Calculated properties

zinc-blende silicon carbide, Cu_Si, 3C polytype, charge -2, spin 1/2, about C1 symmetry, nucleus: C with 3 Si at 1.81 to 1.84 Å and 1 Cu at 2.01 Å, 2.01 Å from the atom with the most spin | r2SCAN on HSE06 geometries (remark: in a test radical the isotropic part was over 25% off the all-electron value) | ¹³C Fermi contact term a 40.2 MHz | dipolar ¹³C hyperfine coupling constant T (A∥ = a_iso + 2T) 16.4 MHz